{"compound": "ZnIn2SnO6", "space_group": "R3, no. 146", "method": "r2SCAN", "remark": "without LO-TO splitting", "top optical phonon [cm-1]": 635}
{"compound": "La2Si2O7", "space_group": "P1, no. 1", "method": "r2SCAN", "remark": "signs depend on the cell's orientation", "piezoelectric stress coefficient (e11) [C/m²]": 0.10, "piezoelectric stress coefficient (e12) [C/m²]": 0.00, "piezoelectric stress coefficient (e13) [C/m²]": 0.16, "piezoelectric stress coefficient (e14) [C/m²]": -0.06, "piezoelectric stress coefficient (e15) [C/m²]": 0.10, "piezoelectric stress coefficient (e16) [C/m²]": -0.01}